DFT results

DFT-PBE gives TiSi₃C₄ (P3m1) a lattice constant a of 3.146 Å, a lattice parameter c of 10.46 Å, a density of 3.337 g/cm³, a nearest-neighbor distance averaged over all atoms of 1.919 Å and a shortest interatomic distance of 1.893 Å.

DFT-r2SCAN gives a 2D form of ordered Hf₀.₅Zr₀.₅SSe (Cm) (1L nanosheet) a m_h* (harmonic average over directions) of 0.226 mₑ.

HSE06@PBE predicts that rutile tin dioxide has a calculated E_g of 2.75 eV. In the lab, it shows a band gap of 3.6 eV (0 K).

DFT-PBEsol gives a (110) slab of ordered Ba₀.₅Sr₀.₅O (P4/mmm) (thickness t = 8.0 Å) a calculated E_g of 1.92 eV.

optB88-vdW predicts that the (001) surface of CoNiGeSi (P21/m) (17.8 Å film) (remark: doubtful: it includes the strain energy of another functional's geometry) has a surface energy γ of 1.81 J/m².

PET-OMat-S (machine-learned potential) predicts that a neutral Sb vacancy defect (site 2 of 2) in Ge₂BiSbTe₅ (P1) (pure-element reservoirs, 36-atom supercell) has an E_form of 0.94 eV.

DFT-r2SCAN predicts that Sc replacing Hf in Hf₃InN₄ (Pm3̄m) (site fraction 1/24) (remark: doubtful) has a ΔE_sub of -1.26 eV.

DFT (LDA) gives a (110) slab of Sc₂InN₃ (I4/mmm) (thickness t = 4.6 Å) an electron affinity (EA) of 3.39 eV.

DFT (LDA) predicts that a neutral Mg vacancy defect in ordered Mg₀.₅Cd₀.₅S₀.₅Se₀.₅ (P3m1) (36 atoms/cell) (remark: doubtful) has a total spin moment m_s of the cell of 0.237 μB and a largest single-site spin moment (m_max) of 0.055 μB.

DFT-PBEsol gives rock-salt PbTe (Fm-3m) a calculated E_g of 0.64 eV. As measured, it has a band gap of 0.3 eV (approximate).

DFT-PBE predicts that Cr substituting for W in WGeSi (I4mm) (1 in 9) has an electronic DOS in a window of about ±0.4 eV centered on the Fermi energy of 0.226 states/eV per atom.

DFT (LDA) gives a (101̄0) slab of rubidium iron molybdate (RbFeMo₂O₈) (P3̄m1) (thickness t = 14.6 Å) a magnetization M of 0.19 μ_B/atom.

DFT-PBE predicts that a (100) slab of PdNiGe (P4/nmm) (thickness t = 5.5 Å) has a surface energy γ of 1.44 J/m².

DFT-PBEsol gives Hf₂TiN₃ (P3̄m1) a volume of 10.8 Å³ per atom.

MACE-MPA-0 (machine-learned potential) gives Cd substituting for Tl in NaTlO2 (R-3m) (1 in 7) a ΔE_sub of -0.06 eV.

DFT-PBEsol gives Cu replacing Mg in LaMg₂Al₃ (P6/mmm) (site fraction 1/12) an electronic DOS in a window of about ±0.4 eV centered on the Fermi energy of 0.479 states/eV per atom.